Computed values

Within DFT (r2SCAN), CdMg3Te4 in Pmm2 is found to have a strong-absorption onset (α = 10 μm⁻¹) of 3.259 eV, a R(589 nm) of 19.89 %, a refractive index at a wavelength of 589 nm of 2.610, an imaginary part of the refractive index at 589 nm of 0.000, a refractive index at a wavelength of 193 nm of 2.073 and an imaginary part of the refractive index at 193 nm of 2.268.
Cd4MgS3Te2 in R3m (-3% uniaxial strain along [0001]) was studied in MACE-MPA-0+D3(BJ) (machine-learned potential), where its volume per atom equals 28.4 Å3/atom.